Calculated properties

Within r2SCAN meta-GGA, Sr3Pd3Sb (Cmcm) is found to have a reflectance at 450 nm of 42 %, a reflectance at 550 nm of 44 %, a reflectance at 633 nm of 46 % and a reflectance at 650 nm of 46 %.
Within r2SCAN+rVV10, RbNbBr3Cl3 (R3m) is found to have an electron DOS effective mass of 6.4 m0, a conduction band effective density of states N_c at room temperature of 4.1e+20 cm^-3, an energy separation between the two lowest conduction bands of 0.00 eV, a hole effective mass m_h* of 1.7 m0, a m*_DOS,h of 3.6 m0 and a valence band effective density of states N_v at room temperature of 1.7e+20 cm^-3.
Within r2SCAN meta-GGA, LiMnAs (P4/nmm) is found to have a K_0 of 48 GPa.
Within r2SCAN meta-GGA, CaPdGa2Ge (I4mm) (remark: metallic, and in good metals electrons carry most of the heat) is found to have a Wiedemann–Franz electronic thermal conductivity at room temperature of 42 W/m-K, a ratio of bulk to shear moduli (K/G) of 2.38, a longitudinal elastic wave velocity (v_l) of 4.49 km/s, a S-wave velocity V_S of 2.33 km/s, an average speed of sound of 2.61 km/s, a Θ_D of 291 K and a minimum lattice thermal conductivity of 0.71 W/m-K.
Within r2SCAN+U, La4NiFe3O12 (P-1) is found to have a net magnetization of 0.30 μ_B/atom.
TlH2F3 (C2/c) was studied in r2SCAN shifted to the HSE06 gap, where its RI (λ = 589 nm, ⊥ ab plane) equals 1.66, its RI at 589 nm (along b) equals 1.68 and its a-axis refractive index at 589 nm equals 1.69.
Within r2SCAN meta-GGA, Ag3RuBr2F6 (C2/m) is found to have a number of electrons in occupied 2p states per F atom of 5.5 and an occupied F 2p band centre relative to the VBM of -4.90 eV.
CaHf3TiSe8 (R-3m) was studied in HSE06 hybrid DFT, where its calculated band gap equals 0.00 eV.
Within r2SCAN meta-GGA, Sr2(CN2)BrCl (Cm) is found to have a heat of formation of -1.72 eV per atom.
Cs2BaCd2O4 (C2/m) was studied in HSE06 hybrid DFT, where its calculated band gap equals 2.81 eV.
SrVSi2O6 (C2/c) was studied in r2SCAN+U, where its 46 component of the elastic stiffness tensor in Voigt notation equals -10.9 GPa.
Ag2PaBr8 (C2/m) was studied in r2SCAN+rVV10, where its heat of formation equals -0.98 eV per atom.